We ran r2SCAN+U on the strontium chromium tin oxide SrCr2SnO6 (#146) and found that its phonon free energy at 50 K is 68 meV per atom, its phonon free energy at 100 K is 67 meV per atom, its phonon free energy at 200 K is 60 meV per atom, its phonon free energy at 298 K is 45 meV per atom, its phonon free energy at 600 K is -35 meV per atom and its phonon free energy at 1000 K is -197 meV per atom. When Li2UMo2O10 (P-1) is calculated with DFT-r2SCAN, the phonon free energy at 50 K is 68 meV per atom, the phonon free energy at 100 K is 66 meV per atom, the phonon free energy at 200 K is 54 meV per atom, the phonon free energy at 298 K is 34 meV per atom, the phonon free energy at 600 K is -61 meV per atom and the phonon free energy at 1000 K is -243 meV per atom. When the thallium neodymium telluride TlNdTe2 (#166) is calculated with r2SCAN+rVV10, the phonon free energy at 50 K is 13 meV per atom, the phonon free energy at 100 K is 3 meV per atom, the phonon free energy at 200 K is -33 meV per atom, the phonon free energy at 298 K is -80 meV per atom, the phonon free energy at 600 K is -271 meV per atom and the phonon free energy at 1000 K is -583 meV per atom. We ran DFT-r2SCAN on D024 ZrPd3 and found that its phonon free energy at 50 K is 27 meV per atom, its phonon free energy at 100 K is 23 meV per atom, its phonon free energy at 200 K is 3 meV per atom, its phonon free energy at 298 K is -29 meV per atom, its phonon free energy at 600 K is -168 meV per atom and its phonon free energy at 1000 K is -414 meV per atom. When CrB-type SrGe (Cmcm) is calculated with DFT-r2SCAN, the phonon free energy at 50 K is 21 meV per atom, the phonon free energy at 100 K is 16 meV per atom, the phonon free energy at 200 K is -9 meV per atom, the phonon free energy at 298 K is -45 meV per atom, the phonon free energy at 600 K is -202 meV per atom and the phonon free energy at 1000 K is -469 meV per atom. We ran r2SCAN+rVV10 on Ga4SnSb2Te (#121) and found that its phonon free energy at 50 K is 25 meV per atom, its phonon free energy at 100 K is 19 meV per atom, its phonon free energy at 200 K is -5 meV per atom, its phonon free energy at 298 K is -40 meV per atom, its phonon free energy at 600 K is -192 meV per atom and its phonon free energy at 1000 K is -453 meV per atom. When petedunnite (CaZnSi2O6) (#15) is calculated with DFT-r2SCAN, the phonon free energy at 50 K is 85 meV per atom, the phonon free energy at 100 K is 84 meV per atom, the phonon free energy at 200 K is 77 meV per atom, the phonon free energy at 298 K is 64 meV per atom, the phonon free energy at 600 K is -10 meV per atom and the phonon free energy at 1000 K is -160 meV per atom. We ran DFT-r2SCAN on the yttrium germanide YGe (#62) and found that its phonon free energy at 50 K is 27 meV per atom, its phonon free energy at 100 K is 24 meV per atom, its phonon free energy at 200 K is 4 meV per atom, its phonon free energy at 298 K is -27 meV per atom, its phonon free energy at 600 K is -166 meV per atom and its phonon free energy at 1000 K is -410 meV per atom. We ran DFT-r2SCAN on Cu3NbSeS3 (R3m) and found that its phonon free energy at 50 K is 36 meV per atom, its phonon free energy at 100 K is 33 meV per atom, its phonon free energy at 200 K is 15 meV per atom, its phonon free energy at 298 K is -13 meV per atom, its phonon free energy at 600 K is -140 meV per atom and its phonon free energy at 1000 K is -368 meV per atom. We ran DFT-r2SCAN on the lanthanum yttrium sulfide LaYS3 (#11) and found that its phonon free energy at 50 K is 34 meV per atom, its phonon free energy at 100 K is 30 meV per atom, its phonon free energy at 200 K is 13 meV per atom, its phonon free energy at 298 K is -15 meV per atom, its phonon free energy at 600 K is -142 meV per atom and its phonon free energy at 1000 K is -371 meV per atom. We ran r2SCAN+rVV10 on KHg(CN)2I (#63) and found that its phonon free energy at 50 K is 66 meV per atom, its phonon free energy at 100 K is 60 meV per atom, its phonon free energy at 200 K is 36 meV per atom, its phonon free energy at 298 K is 3 meV per atom, its phonon free energy at 600 K is -136 meV per atom and its phonon free energy at 1000 K is -375 meV per atom. When BaAlSiH (#156) is calculated with DFT-r2SCAN, the phonon free energy at 50 K is 75 meV per atom, the phonon free energy at 100 K is 73 meV per atom, the phonon free energy at 200 K is 59 meV per atom, the phonon free energy at 298 K is 38 meV per atom, the phonon free energy at 600 K is -60 meV per atom and the phonon free energy at 1000 K is -244 meV per atom. When SrPbGeO4 (P212121) is calculated with DFT-r2SCAN, the phonon free energy at 50 K is 56 meV per atom, the phonon free energy at 100 K is 53 meV per atom, the phonon free energy at 200 K is 39 meV per atom, the phonon free energy at 298 K is 16 meV per atom, the phonon free energy at 600 K is -92 meV per atom and the phonon free energy at 1000 K is -291 meV per atom. We ran r2SCAN+rVV10 on the barium antimonide Ba2Sb (#139) and found that its phonon free energy at 50 K is 10 meV per atom, its phonon free energy at 100 K is 0.0 meV per atom, its phonon free energy at 200 K is -38 meV per atom, its phonon free energy at 298 K is -88 meV per atom, its phonon free energy at 600 K is -287 meV per atom and its phonon free energy at 1000 K is -611 meV per atom. When the zinc indium fluoride ZnInF3 (#221) is calculated with DFT-r2SCAN, the phonon free energy at 50 K is 31 meV per atom, the phonon free energy at 100 K is 26 meV per atom, the phonon free energy at 200 K is 4 meV per atom, the phonon free energy at 298 K is -29 meV per atom, the phonon free energy at 600 K is -171 meV per atom and the phonon free energy at 1000 K is -418 meV per atom. When the copper rhodium fluoride CuRhF6 (#148) is calculated with DFT-r2SCAN, the phonon free energy at 50 K is 57 meV per atom, the phonon free energy at 100 K is 56 meV per atom, the phonon free energy at 200 K is 46 meV per atom, the phonon free energy at 298 K is 28 meV per atom, the phonon free energy at 600 K is -65 meV per atom and the phonon free energy at 1000 K is -245 meV per atom. When kalininite (ZnCr2S4) is calculated with DFT-r2SCAN, the phonon free energy at 50 K is 46 meV per atom, the phonon free energy at 100 K is 45 meV per atom, the phonon free energy at 200 K is 34 meV per atom, the phonon free energy at 298 K is 13 meV per atom, the phonon free energy at 600 K is -90 meV per atom and the phonon free energy at 1000 K is -285 meV per atom. When monazite-type SrSeO4 is calculated with DFT-r2SCAN, the phonon free energy at 50 K is 69 meV per atom, the phonon free energy at 100 K is 66 meV per atom, the phonon free energy at 200 K is 54 meV per atom, the phonon free energy at 298 K is 34 meV per atom, the phonon free energy at 600 K is -63 meV per atom and the phonon free energy at 1000 K is -246 meV per atom. We ran r2SCAN+U on the chromium titanium oxide Cr2TiO5 (#63) and found that its phonon free energy at 50 K is 77 meV per atom, its phonon free energy at 100 K is 77 meV per atom, its phonon free energy at 200 K is 71 meV per atom, its phonon free energy at 298 K is 60 meV per atom, its phonon free energy at 600 K is -10 meV per atom and its phonon free energy at 1000 K is -156 meV per atom. When Nb4Ni2N (Fd-3m) is calculated with DFT-r2SCAN, the phonon free energy at 50 K is 45 meV per atom, the phonon free energy at 100 K is 43 meV per atom, the phonon free energy at 200 K is 30 meV per atom, the phonon free energy at 298 K is 7 meV per atom, the phonon free energy at 600 K is -103 meV per atom and the phonon free energy at 1000 K is -307 meV per atom. When Ni2MnGeO6 (#146) is calculated with r2SCAN+U, the phonon free energy at 50 K is 74 meV per atom, the phonon free energy at 100 K is 73 meV per atom, the phonon free energy at 200 K is 68 meV per atom, the phonon free energy at 298 K is 56 meV per atom, the phonon free energy at 600 K is -16 meV per atom and the phonon free energy at 1000 K is -167 meV per atom. When Ca6Al7O16 (I-43d) is calculated with DFT-r2SCAN, the phonon free energy at 50 K is 76 meV per atom, the phonon free energy at 100 K is 75 meV per atom, the phonon free energy at 200 K is 67 meV per atom, the phonon free energy at 298 K is 53 meV per atom, the phonon free energy at 600 K is -25 meV per atom and the phonon free energy at 1000 K is -182 meV per atom. We ran DFT-r2SCAN on omega-Hf and found that its phonon free energy at 50 K is 19 meV per atom, its phonon free energy at 100 K is 12 meV per atom, its phonon free energy at 200 K is -15 meV per atom, its phonon free energy at 298 K is -54 meV per atom, its phonon free energy at 600 K is -219 meV per atom and its phonon free energy at 1000 K is -497 meV per atom. When the rubidium titanium bromide Rb2TiBr6 (#225) is calculated with r2SCAN+rVV10, the phonon free energy at 50 K is 17 meV per atom, the phonon free energy at 100 K is 8 meV per atom, the phonon free energy at 200 K is -24 meV per atom, the phonon free energy at 298 K is -68 meV per atom, the phonon free energy at 600 K is -248 meV per atom and the phonon free energy at 1000 K is -546 meV per atom. When CoGaTeO6 (#102) is calculated with r2SCAN+U, the phonon free energy at 50 K is 81 meV per atom, the phonon free energy at 100 K is 80 meV per atom, the phonon free energy at 200 K is 75 meV per atom, the phonon free energy at 298 K is 63 meV per atom, the phonon free energy at 600 K is -6 meV per atom and the phonon free energy at 1000 K is -152 meV per atom. When LiB(OH)4 (Pbca) is calculated with DFT-r2SCAN, the phonon free energy at 50 K is 189 meV per atom, the phonon free energy at 100 K is 189 meV per atom, the phonon free energy at 200 K is 185 meV per atom, the phonon free energy at 298 K is 176 meV per atom, the phonon free energy at 600 K is 129 meV per atom and the phonon free energy at 1000 K is 26 meV per atom. When the potassium europium vanadium oxide K3EuV2O8 (#11) is calculated with DFT-r2SCAN, the phonon free energy at 50 K is 60 meV per atom, the phonon free energy at 100 K is 57 meV per atom, the phonon free energy at 200 K is 42 meV per atom, the phonon free energy at 298 K is 20 meV per atom, the phonon free energy at 600 K is -87 meV per atom and the phonon free energy at 1000 K is -284 meV per atom. When the potassium sodium vanadium oxide KNaV2O6 (#15) is calculated with DFT-r2SCAN, the phonon free energy at 50 K is 68 meV per atom, the phonon free energy at 100 K is 66 meV per atom, the phonon free energy at 200 K is 54 meV per atom, the phonon free energy at 298 K is 34 meV per atom, the phonon free energy at 600 K is -61 meV per atom and the phonon free energy at 1000 K is -243 meV per atom. When the barium manganese niobium oxide Ba2MnNbO6 (#15) is calculated with r2SCAN+U, the phonon free energy at 50 K is 56 meV per atom, the phonon free energy at 100 K is 55 meV per atom, the phonon free energy at 200 K is 44 meV per atom, the phonon free energy at 298 K is 25 meV per atom, the phonon free energy at 600 K is -72 meV per atom and the phonon free energy at 1000 K is -257 meV per atom. When the nickel tungsten oxide NiWO4 (#13) is calculated with r2SCAN+U, the phonon free energy at 50 K is 73 meV per atom, the phonon free energy at 100 K is 72 meV per atom, the phonon free energy at 200 K is 64 meV per atom, the phonon free energy at 298 K is 49 meV per atom, the phonon free energy at 600 K is -31 meV per atom and the phonon free energy at 1000 K is -191 meV per atom. We ran DFT-r2SCAN on Dy2Fe2Si2C (#12) and found that its phonon free energy at 50 K is 50 meV per atom, its phonon free energy at 100 K is 48 meV per atom, its phonon free energy at 200 K is 35 meV per atom, its phonon free energy at 298 K is 13 meV per atom, its phonon free energy at 600 K is -94 meV per atom and its phonon free energy at 1000 K is -292 meV per atom. When cubic NiP2 (#205) is calculated with DFT-r2SCAN, the phonon free energy at 50 K is 58 meV per atom, the phonon free energy at 100 K is 57 meV per atom, the phonon free energy at 200 K is 50 meV per atom, the phonon free energy at 298 K is 34 meV per atom, the phonon free energy at 600 K is -51 meV per atom and the phonon free energy at 1000 K is -222 meV per atom.